{"formula": "Cd2Hg3ZnSe3Te3", "sg": "Cm", "xc": "r2SCAN+rVV10", "remark": "doubtful: it includes the strain energy of another functional's geometry", "mixing energy relative to Cd₅ZnSe₃Te₃ and Hg₅ZnSe₃Te₃ in the Cm structure [meV atom⁻¹]": -1.460}